DFT results

We ran ωB97M-V/C-PCM//B3LYP-D4 on NH3-mediated Sn–O bond scission in the SnO2 model cluster Sn(OH)3-OSn(OH)3 in water (3 additional explicit water molecules, 1 M etchant, pathway in which the metal first binds the incoming group) (remark: this method missed its lab check; includes the metal's uptake of water; the metal may hold too few waters; forms with a further bridge, which can be much lower, were left out) and found that its G_rel of the reactant complex (RC) at 25 °C, with the infinitely separated reactants set to zero is -105.4 kJ mol⁻¹, its activation free energy from the separated reactants to the first transition state (Sn–N bond formation) at 25 °C is -68.1 kJ mol⁻¹, its Gibbs free energy of the intermediate (bond intact, new non-water ligand on the metal) relative to the separated reactants at 25 °C is -136.9 kJ mol⁻¹, its ΔG(isolated reactants → transition state 2) for cleavage of the Sn–O bond at 25 °C is -80.4 kJ mol⁻¹ and its G(product complex) − G(separated reactants) at 25 °C is -77.3 kJ mol⁻¹.
When rupture of the silicon–oxygen bond of the low-k organosilicate model compound Si(CH3)3-OSiH3 by the NH2O⁻ anion in an aqueous medium (3 additional explicit water molecules, 1 M etchant, associative mechanism) is calculated with r2SCAN-D4/SMD//B3LYP-D4 (remark: this method missed its lab check), the G_rel of the reactant complex (RC) at 25 °C, with the infinitely separated reactants set to zero is 30.8 kJ mol⁻¹, the activation free energy from the separated reactants to the first transition state (Si–O bond formation) at 25 °C is 47.8 kJ mol⁻¹, the relative Gibbs energy of the intermediate adduct (25 °C, separated reactants taken as zero) is 44.3 kJ mol⁻¹, the ΔG(isolated reactants → transition state 2) for cleavage of the Si–O bond at 25 °C is 59.9 kJ mol⁻¹ and the G(product complex) − G(separated reactants) at 25 °C is 8.6 kJ mol⁻¹.
We ran LC-ωPBE-D3(BJ)/SMD//B3LYP-D4 on the reaction of H2O2 with Sn(OH)3–OSn(OH)3 (model compound for SnO2) in water that cleaves the Sn–O linkage but not the reagent's O–O bond (3 additional explicit water molecules, 1 M etchant, pathway in which the metal first binds the incoming group) (remark: this method missed its lab check; includes the metal's uptake of water; the metal may hold too few waters; forms with a further bridge, which can be much lower, were left out) and found that its G_rel of the reactant complex (RC) at 25 °C, with the infinitely separated reactants set to zero is -72.3 kJ mol⁻¹, its activation free energy from the separated reactants to the first transition state (Sn–O bond formation) at 25 °C is -33.7 kJ mol⁻¹, its G_rel of the 1st intermediate (intact bond, new metal-bound group other than H2O, T = 25 °C, referenced to separated reactants) is -70.8 kJ mol⁻¹, its ΔG(separated reactants → TS2) at 25 °C (H transfer) is -47.8 kJ mol⁻¹, its G(INT2) − G(separated reactants) at 25 °C (bond intact, new non-aqua ligand on the metal) is -63.7 kJ mol⁻¹ and its free energy of the third transition state (Sn-O bond breaking) with respect to the isolated reactants at 25 °C is -21.5 kJ mol⁻¹.
When the aqueous cleavage of the Si-N bond of Si(NH2)3-NHSi(NH2)3 (a cluster model of silicon nitride) by H3PO4 (3 further explicit waters, etchant at 1 mol/L, associative path) is calculated with ωB97M-V/C-PCM//B3LYP-D4 (remark: this method missed its lab check), the G_rel of the reactant complex (RC) at 25 °C, with the infinitely separated reactants set to zero is -3.4 kJ mol⁻¹, the activation free energy from the separated reactants to the first transition state (Si–O bond formation) at 25 °C is 14.7 kJ mol⁻¹, the ΔG(INT1, adduct) at 25 °C relative to separated reactants is -49.6 kJ mol⁻¹, the ΔG(separated reactants → TS2) at 25 °C (H transfer) is -2.8 kJ mol⁻¹, the ΔG(IM2) relative to isolated reactants (adduct, T = 25 °C) is -27.9 kJ mol⁻¹ and the free energy of the third transition state (Si-N bond breaking) with respect to the isolated reactants at 25 °C is -23.8 kJ mol⁻¹.